First-principles data

compound  symmetry  system  functional  remark  result
indium gallium zinc oxide  R3m, no. 160  interstitial Al atom, ordered model, q = +3  DFT-HSE06  its small supercell probably lowers the symmetry  on-site force constant of Al along the softest direction 11.8 eV/Å²; intermediate principal value of the onsite force-constant tensor Φii of the aluminum atom 20.4 eV/Å²; on-site IFC of Al (stiffest axis) 32.7 eV/Å²
amorphous In-Ga-Zn oxide (In:Ga:Zn = 4:1:1)  -  O atom (bonded to 2 In and 2 Ga; 2.45 Å from the defect) at an O vacancy with one H 4.1 Å away (charge -1; as H on metal; the missing O was bonded to 3 In and 1 Ga; the metals nearest to the vacant site are In at 1.6 Å, In at 1.7 Å, In at 2.5 Å, In at 3.3 Å and In at 3.4 Å)  LAK on r2SCAN geometries  such values missed their lab check; a learned potential made the glass; it may ionize in a larger cell; metals trap two of the electrons, and in HSE06 such forms are almost never as stable as charge +1  ¹⁷O C_Q -2.09 MHz
gallium zinc oxide (amorphous, 1 Ga per 1 Zn)  -  O atom (bonded to 2 Ga and 2 Zn; 3.09 Å from the defect) at an O vacancy (charge +2; the missing O was bonded to 2 Ga and 1 Zn; nearest metals Ga at 1.9 Å, Zn at 2.0 Å, Ga at 2.7 Å, Ga at 3.3 Å and Zn at 3.4 Å)  DFT-r2SCAN  such values missed their lab check; a learned potential made the glass  ¹⁷O C_Q -2.21 MHz; asymmetry parameter η of the electric field gradient tensor 0.26
reaction SiH3N(CH3)2* → N(CH3)2* + SiH3* on Si-terminated NbSi2(10-12) precovered with 3.9 N(CH3)2 per nm²  -  periodic surface cell of 1.53 square nanometres  optB88-vdW//rev-vdW-DF2  the same calculation in rev-vdW-DF2 missed its lab check on clean surfaces' barriers; an adsorbed state may be short-lived; the layer rearranges into a higher form than its reference, and a lower one may exist; the barrier may be far too high, as the top wasn't joined to the reactant; a lower path, on which other bonds change too, may exist; no saddle, as the path falls straight to the products  top of the proposed energy profile, referenced to the adsorbed reactant 1.48 eV
hydroxylated α-Al2O3(0001) with a bridging OH density of 15.3 nm⁻²  -  band of the O-H stretch of hydrogen-bonded OH bonded to two Al (one mode per cell) at the reacting site after the step O-H* + Ru(EtCp)2 → O-Ru(EtCp)* + EtCpH, slab model with a cell area of 1.4 nm²  DFT-PBEsol  not checked against measurements; the product may have lower forms  out-of-plane IR intensity per cell 0.4 km/mol
LaF3 (0001) surface  -  ligand transfer F* + AlCl(CH3)2 → CH3* + AlFCl(CH3), which hands CH3 to a top La atom (originally bonded to 9 F; already with 1 CH3 in place of as many F), in-plane supercell area: 1.33 nm2  rev-vdW-DF2//r2SCAN+rVV10  r2SCAN+rVV10 missed its lab check on barriers; a higher saddle may lie on the way; a lower path may exist  Ea from the adsorbed state 2.06 eV; ETS − E_separated reactants 0.49 eV; activation energy of the reverse reaction, measured from the adsorbed products 0.52 eV
bare β-Si3N4(0001)  -  reaction SiH(NMe2)3 → SiH(NMe2)2* + NMe2* (dissociative adsorption), computational cell spanning 1.50 nm^2  HSE06-D3(BJ)//r2SCAN+rVV10  -  calculated E_gap (thin slab, incl. surface states, before reaction) 3.77 eV; slab HOMO energy vs. vacuum before reaction -6.76 eV; energy of the slab's lowest unoccupied state relative to the vacuum level before reaction -2.99 eV; calculated energy gap of the thin slab including surface states at the reaction's saddle point 3.37 eV; calculated post-reaction bandgap of the thin slab with surface states included and the products still adsorbed 3.26 eV
HfAl  Cmcm  Cl at a vacancy of Al near Al on Hf's site  PBEsol + defect scattering theory  not checked against measurements  Tr(Δρ0)/(3c) (c → 0) 54.8 μΩ cm per at.%